First-principles data

SeTi (Pnma) was studied in DFT-r2SCAN, where its reflectance at a wavelength of 450 nm equals 37 %, its reflectance at a wavelength of 550 nm equals 48 %, its reflectance at a wavelength of 633 nm equals 47 % and its reflectance at a wavelength of 650 nm equals 47 %.